Calculated properties

Compound	Symmetry	Case	Functional	Remark	Result
Mo2SiGe3	Cm	(010) surface, 9.8 Å film	vdW-DF3-opt1	-	average DOS within approximately ±0.2 eV of the Fermi level 0.565 states/eV per atom
MnV2Ti2(101)	I4/mmm	11.8 Å film	HSE	-	average DOS within approximately ±0.2 eV of the Fermi level 0.674 states/eV per atom
TaBa2S2Se2(100)	I4/mmm	7.2 Å film	r²SCAN	-	average DOS within approximately ±0.2 eV of the Fermi level 0.412 states/eV per atom
RuWGe2(110)	Fm-3m	4.3 Å film	HSE	doubtful	average DOS within approximately ±0.2 eV of the Fermi level 0.428 states/eV per atom
W5V2	C2/m	-	r²SCAN	-	average DOS within approximately ±0.2 eV of the Fermi level 0.417 states/eV per atom
GaFe2Mn(010)	Immm	10.0 Å film	GGA-PBEsol	-	average DOS within approximately ±0.2 eV of the Fermi level 0.928 states/eV per atom; near-E_F spin polarization -11.95 %; largest on-site spin moment 3.456 μB
AgAuSc	-	(110)-oriented slab, about 7 Å thick, with Cu for the outermost Ag	r²SCAN	-	average DOS within approximately ±0.2 eV of the Fermi level 0.646 states/eV per atom
MnFeNiGa	F-43m	-	HSE	-	average DOS within approximately ±0.2 eV of the Fermi level 0.809 states/eV per atom; near-E_F spin polarization -66.52 %; largest on-site spin moment 3.655 μB